DFT results

Compound & Space group & System & Theory & Softest optical mode frequency at q = 0 (negative if unstable) [cm-1] \\
\hline
trigonal Ga$_{2}$B$_{4}$N$_{3}$P$_{3}$ & P3m1, #156 & - & GGA-PBEsol & 35.57 \\
C8O4Te2 & Pnnm & +2% biaxial strain in the (001) plane & HSE06+D3 & 20.56 \\